compound, system, method, shortest B-Co bond length between adsorbate and surface [Å]
BH3 adsorbed on bare Co(0001), "coverage 1.19 per nm², intact", rev-vdW-DF2, 2.04